First-principles data

r2SCAN predicts that H4Na2Pt (space group No. 139) has a mean Bader charge (Na) of 0.86 e, a mean Bader charge (Pt) of -0.31 e and a mean Bader charge (H) of -0.35 e.

r2SCAN predicts that Ti3C2Bi (space group P63/mmc) has an electrons per atom (filled shells, Bi 6p) of 3.5.

r2SCAN+U gives CsF9Ti3 (space group No. 12) a formation energy of -3.55 eV per atom.

r2SCAN+rVV10 predicts that C14H18Cl2N2Pd (space group No. 2) has a formation energy of -0.17 eV per atom.

r2SCAN predicts that CaPd2Sn (space group No. 194) has a mean Bader charge (Ca) of 1.41 e, a mean Bader charge (Pd) of -0.81 e and a mean Bader charge (Sn) of 0.22 e.

r2SCAN+U predicts that CuO7SrV2 (space group No. 62) has a calculated band gap of 2.18 eV.

r2SCAN+rVV10 shifted to the HSE06 gap gives GaI4U (space group No. 12) a calculated onset above band gap of 0.08 eV, an onset of direct absorption at 10 per μm of 4.13 eV, a direct absorption at 589 nm of 5.6 per μm and an efficiency of an ideal solar cell 0.5 μm thick by direct absorption of 22.9 %.

r2SCAN predicts that AuCa2LiN2 (space group No. 136) has a mean electron effective mass of 0.91 electron masses.

r2SCAN+rVV10 predicts that CsZnO (space group Immm) has an electron mass (along b) of 0.62 m_e, an electron mass (along a) of 2.4 m_e and an electron mass (along c) of 21 m_e.

r2SCAN predicts that SrMg2ReN4 (space group Pmn21) has a field gradient Vzz (Sr) of -5.22 ×10²¹ V/m², a field gradient's asymmetry (Sr) of 0.87, a quadrupole coupling size (Sr) of 38.5 MHz, a highest NQR line (Sr) of 6.01 MHz, a field gradient Vzz (Mg) of 0.98 ×10²¹ V/m² and a field gradient's asymmetry (Mg) of 0.13.

r2SCAN+U predicts that BCrNi2O5 (space group No. 55) has a bulk over shear modulus of 2.14, a longitudinal sound speed of 7.91 km/s, a transverse sound speed of 4.24 km/s, a mean sound speed of 4.74 km/s, a Debye temperature of 671 K and a minimum lattice thermal conductivity of 2.1 W/(m K).

r2SCAN+rVV10 gives TaMo2Se6 (space group C2/m) a states at Fermi level with spin-orbit coupling of 0.15 per eV per atom.